Computed values

PBEsol on r2SCAN+rVV10 geometries run on parallel-plate capacitor of wurtzite-type AlN(0001) with both Pt(111) plates grounded, 8 cation planes thick, fcc Pt strained to fit the film, abrupt single-domain model, with 1 N removed and 1 O added for each outermost cation at its top interface, polarized toward the top interface (remark: not checked against measurements; an electrode reconstructed; an electrode reconstructed in the reference capacitor; includes any change in the interface's reconstruction) finished: energy change from the stoichiometric interface (relative to N2 and O2 at 0 K, uncorrected) = -2.44 eV per N replaced
LDA on r2SCAN+rVV10 geometries run on shorted thin-film capacitor of wurtzite-structured Al₀.₆₇Sc₀.₃₃N(0001) with Ti-terminated TiN(111) as top and bottom electrodes, 8 cation planes thick, ordered alloy with zigzag chains of the rarer cation, rock-salt TiN strained to fit the film, abrupt single-domain model, with 1 N removed and 1 O added for each outermost cation at its top interface, polarized toward the top interface (remark: not checked against measurements; the electrode is strained by up to 5.6%; includes any change in the interface's reconstruction) finished: energy change from the stoichiometric interface (relative to N2 and O2 at 0 K, uncorrected) = -2.53 eV per N replaced